Computed values

Q: What does r2SCAN meta-GGA give for the (0001) surface of Sc5Hf6N12 (space group P-3m1) (remark: on (0001), O next to Hf, H to N)?
A: The dissociative chemisorption energy of H2O with fragments on neighbouring sites at the r²SCAN level is -1.46 eV.

Task: estimate the r2SCAN meta-GGA result for TlCa2Mo2ReO12 (space group I4_1/a, No. 88).
Answer: heat of formation -2.35 eV atom⁻¹